First-principles data

Ir (#225), Ru randomly substituted for Ir, defect-to-lattice-site ratio 12.0:100 by PBEsol -> density of states at the Fermi level 0.89 states/(eV atom)
NiSi (Pnma), randomly placed Sb atoms on Si sites, 12.0 per 100 lattice sites, or 24% of the Si sites by r2SCAN on PBEsol geometries (remark: a cell changed shape, which a film might not allow) -> density of states at the Fermi level 0.36 states/(eV atom)